Computed values

Formula & Symmetry & Case & Theory & Remark & Emission peak energy for radiative electron capture in charge state +2 [eV] \\
\hline
ordered Mg$_{0.25}$Zn$_{0.75}$Se & P$\bar{4}$3m & ruthenium-on-zinc substitution, ordered alloy & r2SCAN with HSE06 band edges & such peaks were too low in GaN & 1.74 \\